Calculated properties

compound & case & method & remark & result \\
\hline
amorphous HfO$_{2}$ with 6.7 OH/nm² & H2O adsorbed on a full inhibitor layer of pivalic acid (bound by tBuCOOH + OH* → C5H9O2* + H2O; 3.3 per nm²), slab cell with a surface area of 1.19 nm² & transition-state theory on ωB97M-V//r2SCAN+rVV10 & r2SCAN+rVV10 missed its lab check on layers' densities and losses; includes a rearrangement of the surface; one patch of a glass that a learned potential made & activation energy of non-dissociative desorption at 250 °C (Arrhenius) 0.84 eV; log10(k$_{des}$/s⁻¹) for molecular desorption at 150 °C 6.7; log10(k$_{des}$/s⁻¹) for molecular desorption at 250 °C 8.6; log10(k$_{des}$/s⁻¹) for molecular desorption at 350 °C 9.9; log10(k$_{des}$/s⁻¹) for molecular desorption at 450 °C 10.8 \\
bare TiN(100) & tetrakis(tert-butoxo)hafnium adsorbed, 1.78 nm² cell & r2SCAN+rVV10 & - & difference in cell dipole moment, after minus before adsorption (positive if its positive end points outward) 0.74 e Å; adsorption-induced work function change -0.78 eV; ZPE correction to the adsorption energy 0.08 eV; ΔS$_{ads}$^harm at 250 °C, 1 bar -335 J/(mol K) \\
amorphous SiO2 with 4.1 OH per nm² & reaction O-H* + RuO4 → O-RuO3(OH)* at a full inhibitor layer of (dimethylamino)dimethyl(octyl)silane (bound by SiMe2(nOct)(NMe2) + H* → SiC10H23* + C2H7N; 2.8 per nm²), less one molecule per cell,, 1.45 nm² cell & optB88-vdW//r2SCAN+rVV10 & not checked against measurements; one patch of a glass that a learned potential made; the reference layer relaxed to a lower form; the slab has a lower form & ΔE$_{rxn}$ (separated reactants → adsorbed products) 0.73 eV \\
a-Si$_{3}$N$_{4}$ with an areal density of 4.3 per nm² for NH$_{2}$ and 4.3 per nm² for NH & tricarbonyl(trimethylenemethane)ruthenium adsorbed on a full inhibitor layer of octylphosphonic acid (bound by OctPO3H2 + NH2* → PC8H18O3* + NH3; 4.3 per nm²), less one molecule per cell,, slab cell with a surface area of 1.16 nm² & transition-state theory on ωB97M-V//r2SCAN+rVV10 & not checked against measurements; energies may be too low, as the slab itself rearranged; one patch of a glass that a learned potential made; the reference layer relaxed to a lower form; the slab has a lower form; with estimated vibrations & activation energy of non-dissociative desorption at 250 °C (Arrhenius) 0.67 eV; log10(k$_{des}$/s⁻¹) for molecular desorption at 150 °C 9.6; log10(k$_{des}$/s⁻¹) for molecular desorption at 250 °C 11.1; log10(k$_{des}$/s⁻¹) for molecular desorption at 350 °C 12.1 \\